According to optPBE-vdW, hexagonal IrMgP in P-62m, hexagonal has a formation energy per atom of -0.59 eV/atom.

At the r2SCAN+SOC level, cubic AuBa₂(001) surface in Fd-3m, cubic (slab thickness = 9.9 Å) shows a density of states N(E) averaged over approximately EF ± 0.2 eV of 0.893 states/eV per atom.

According to mBEEF, hR24-tungsten triboride(10-10) surface (slab thickness = 7.5 Å) has a theoretical VBM–CBM gap of 0.00 eV.

At the rev-vdW-DF2 level, a sheet of monoclinic Mo₂S₆Se₄W₃ in Cm, monoclinic (2-layer) shows an electron affinity χ of 4.15 eV.

According to r2SCAN+SOC, a neutral Au vacancy defect (Vac_{Au}) (site 2 of 3) in tetragonal Au₃InZr₄ in P4/mmm, tetragonal (supercell size: 32 atoms) has a density of states N(E) averaged over approximately EF ± 0.4 eV of 0.928 states/eV per atom.

According to WC, the (11-20) surface of Ba2H3I in P-3m1 (8.9 Å film) has a theoretical minimum direct band gap of 2.577 eV.

According to PBEsol, SrAlGaS4 in I222 has a harmonic average of the effective mass of holes over crystal directions of 0.851 m_e, a G_Hill of 24.64 GPa, a modulus of elasticity (Hill average) of 61.18 GPa, a highest zone-center phonon frequency of the computed cell of 466.2 cm⁻¹, an excess enthalpy over a mechanical mixture of I422 SrAl₂S₄ and I422 SrGa₂S₄ of 0.729 meV/atom and a Voigt-Reuss-Hill Poisson ratio ν_VRH of 0.241.

According to rVV10, a Cl-for-F substitution (Cl_{F}) (3-fold site) in triclinic NiF₄ (nickel tetrafluoride) in P-1, triclinic (1 out of 28) (remark: doubtful: it relaxed to a cell whose proportions differ from the given one's by over 8%) has a net μ_spin per cell of 14 μB and a maximum spin magnetic moment on a single atom of 1.687 μB.

According to PBEsol, trigonal In₃Te₄Tl₅ in P3m1, trigonal has a theoretical VBM–CBM gap of 0.00 eV.

At the r2SCAN+rVV10 level, a neutral Sr vacancy defect (Vac_{Sr}) in tetragonal F₂MnSr₂Te₂ in P-4m2, tetragonal (relative to the pure elements, supercell of 28 atoms) shows a formation enthalpy of 6.26 eV.

At the r2SCAN level, tetragonal MgMo₂Si₂(100) surface in P4/mbm, tetragonal (slab thickness = 13.2 Å) shows a ⟨dNN⟩ of 2.490 Å, a distance between the top and bottom atomic planes of the slab of 11.80 Å and a minimum distance between any two atoms of 2.408 Å.

At the PBEsol level, an As-for-Al substitution (As_{Al}) in zinc aluminate spinel in Fd-3m, cubic (1 out of 16) shows a substitution energy of 6.47 eV.

According to PBEsol, tetragonal AgBr₄Cs₅(110) surface in I4/mmm, tetragonal (slab thickness = 14.5 Å) has an E_surf of 0.09 J m-2.

According to PBEsol, a (100) film of BeTe₃Zn₂ (roughly 8 Å in thickness, corresponding to a {110} face of the cubic parent) has a unit-cell parameter a of 5.925 Å, a b-axis lattice constant of 12.52 Å, a ⟨dNN⟩ of 2.464 Å and a vertical distance between the top and bottom atoms of 6.729 Å.

According to r2SCAN+D3(BJ)-ATM, a S-for-Se substitution (S_{Se}) in tetragonal Be₂SeTe in P-4m2, tetragonal (1 out of 16) has a theoretical max. energy gap near EF of 2.244 eV and a theoretical energy of the lowest unoccupied state relative to the highest occupied state of 2.244 eV.

According to PBEsol, orthorhombic Cu₂ScSi in Cmcm, orthorhombic has a bulk modulus of 131 GPa.

According to PBEsol, orthorhombic CNNb₂(100) surface in Imm2, orthorhombic (slab thickness = 6.0 Å) has an E_surf of 3.03 J m-2.

At the HSE06 level, the (001) surface of monoclinic Tl₂CO₃ (thallium carbonate) in C2/m, monoclinic (slab thickness = 6.4 Å) shows a theoretical VBM–CBM gap of 4.17 eV.

At the r2SCAN level, a neutral Co-on-Sc antisite defect (Co_{Sc}) in hexagonal Co₂In₄Sc₃ in P-6, hexagonal (supercell size: 27 atoms) shows a max. displacement of host atoms of 0.134 Å.

According to MACE-MPA-0 (machine-learned potential), the (100) surface of RuB in Immm (8.7 Å film) has an E_surf of 2.54 J m-2.

At the vdW-DF3-opt1 level, rhombohedral AsBeCs₄P in R3m, rhombohedral shows a formation energy per atom of -0.48 eV/atom.

According to HSE06, a neutral Pd-on-Cu antisite defect (Pd_{Cu}) (site 2 of 3) in tetragonal Cu₄PdSb₃Sr₂ in P-4m2, tetragonal (supercell size: 30 atoms) has a density of states N(E) averaged over approximately EF ± 0.4 eV of 0.260 states/eV per atom.

At the PBEsol level, a neutral Co-on-Ti antisite defect (Co_{Ti}) in tetragonal Al₂Co₂Ir₂MnTi in P-4m2, tetragonal (supercell size: 32 atoms) shows a density of states N(E) averaged over approximately EF ± 0.4 eV of 0.463 states/eV per atom, a spin polarisation of the electronic states near the Fermi level of 31.81 %, a net μ_spin per cell of 22.05 μB and a maximum spin magnetic moment on a single atom of 3.102 μB.

According to r2SCAN+D3(BJ)-ATM, rhombohedral AlLa₂O₆Ru(11-20) surface in R-3, rhombohedral (slab thickness = 11.1 Å) has an electron affinity χ of 3.98 eV.

At the r2SCAN level, cubic MgRh₂Si(110) surface in Fm-3m, cubic (slab thickness = 10.5 Å) (remark: doubtful) shows a density of states N(E) averaged over approximately EF ± 0.2 eV of 0.342 states/eV per atom.

According to HSE12s, monoclinic Sc₂Te in C2/m, monoclinic has a density of states N(E) averaged over approximately EF ± 0.4 eV of 0.624 states/eV per atom.

According to r2SCAN+SOC, cubic Al₃InPt₄Ta₄ in P-43m, cubic has an excess enthalpy over a mechanical mixture of F-43m TaPtAl and F-43m TaPtIn of 4.487 meV/atom.

At the MACE-MPA-0 (machine-learned potential) level, hexagonal S₂TeZn₃ in P6₃mc, hexagonal shows a single-crystal elastic constant C44 of 18.16 GPa, a Voigt-Reuss-Hill Poisson ratio ν_VRH of 0.319, an aggregate compressional wave velocity VP of 4.189 km/s, a transverse sound velocity vt of the polycrystalline aggregate of 2.161 km/s and a Debye temperature ΘD from the average sound velocity of 252.9 K.

At the HSE06 level, a (100) film of CeCu₂Si₂ (thickness ≈ 8 Å, La substituted for the outermost Ce) shows a WF of 3.83 eV.

At the r2SCAN level, a neutral S-on-Te antisite defect (S_{Te}) in orthorhombic Cd₂HgS₂Te in Imm2, orthorhombic (supercell size: 30 atoms) shows a mean outward relaxation of the nearest neighbours around the defect of -0.212 Å and a max. displacement of host atoms of 0.239 Å.

According to r2SCAN, a Zn-for-In substitution (Zn_{In}) in orthorhombic GeIn₂Pd₅ in Pbam, orthorhombic (1 out of 8) has a substitution energy of 0.12 eV.

At the HSE06 level, a neutral In vacancy defect (Vac_{In}) (next to 3 N) in orthorhombic As₂In₅N₂P in Imm2, orthorhombic (relative to the pure elements, supercell of 30 atoms) (remark: doubtful: it includes the strain energy of another functional's geometry) shows a formation enthalpy of 4.90 eV.